Computed values

crystal; space group; case; method; remark; result
Ge1 Si3; P-4m2, no. 115; Ag substituting for Si, at the 2g position of the ordered alloy, a site surrounded by 2 Si and 2 Ge atoms at 2.38 Å on average; HSE06; "less sure for a partly filled d or f shell; this method missed its lab check"; "trap level Et − Ev (+1/0) 0.24 eV; trap depth Ec − Et (+1/0) 0.68 eV; trap level Et − Ev (0/-1) 0.57 eV; trap depth Ec − Et (0/-1) 0.35 eV"
Si2ON2; Cmc21; interstitial Pt; r²SCAN with HSE06 band edges; "a lower state may be missing; spin-orbit coupling matters here, and is left out; less sure for a partly filled d or f shell; a charge may not be stable; an unsure finite-size correction; the carriers may be the host's own; the host's gap may be too narrow"; "trap level Et − Ev (-2/-4) 6.55 eV; trap depth Ec − Et (-2/-4) 0.07 eV"